{"formula": "baddeleyite-type hafnium(IV) oxide", "case": "Ir_i, net spin 2 μB at charge +5 and 1 μB at charge +4", "xc": "HISS", "remark": "an unsure charge correction; the host also self-traps holes; such values missed their lab check", "vertical photoionization energy (hole release from charge +5) [eV]": 1.33}